## baddeleyite-type HfO2, Se_O center, 3-fold O site, charge state 0, Se displaced off the site
r2SCAN results
displacement of Se from the lattice site: 0.80 Å